crystal & symmetry & system & functional & remark & result \\
\hline
MgGa$_2$As$_2$ & R$\bar{3}$m & - & r²SCAN & - & bulk modulus 66 GPa \\
Ba$_4$MnRe$_2$O$_{12}$ & R$\bar{3}$m & neutral point defect V$_{O}$ & r²SCAN & - & change of the net moment by a vacancy 0.17 μB \\
Fe$_2$Be & I4/mmm & - & r²SCAN & - & volume 10 Å³ per atom \\
Cu2HgSnTe4 & I-42m & - & r²SCAN+rVV10 & - & bulk modulus 52 GPa \\
Cu$_{23}$PdO$_{24}$ & P$\bar{1}$ & - & r²SCAN+U & - & density 6.22 g/cm³; energy above competing phases 4 meV/atom \\
(210)-oriented YPdSn surface & Pnma & - & r²SCAN & - & surface energy 1.2 J/m² \\
Lu$_7$Bi$_8$AlO$_{32}$ & C2 & - & r²SCAN & - & volume 12 Å³ per atom \\
Ba4Nb25O40 & P2/m & (001) surface & RPBE & - & adsorption energy of CO by RPBE -0.551 eV \\
Co$_6$Al$_{19}$ & C2/m & point defect Ar$_{i}$ & r²SCAN & with one Al atom pushed out of its site & volume that one added Ar atom takes up 16.0 Å³ \\
ordered In$_{0.875}$Ga$_{0.125}$As & F$\bar{4}$3m & - & a search for surface states (r²SCAN+rVV10) & - & computed reach of empty surface states into the gap 0.00 eV; computed reach of filled surface states into the gap 0.00 eV; computed part of the gap that surface states fill 0.00 eV \\
PtSe & P4$_2$/mmc & - & r²SCAN & - & magnetic moment 0.0 μB per atom \\
CaB$_2$C$_2$ & I4/mcm & - & HSE & - & computed band gap 1.0 eV \\
(061)-oriented La$_2$Cu$_2$Ag surface & Cmmm & - & r²SCAN & - & work function 3.0 eV \\
K$_2$CaWO$_2$(PO$_4$)$_2$ & C2 & - & HSE & - & computed band gap 4.8 eV \\
(111)-oriented TaWB$_2$ surface & Amm2 & sites: 1 & RPA, on RPBE's structures & - & adsorption energy of O in the RPA -1.25 eV \\
Bi$_2$Sn$_2$Se$_5$ & P$\bar{3}$m1 & - & vdW-DF-cx & - & volume 28 Å³ per atom \\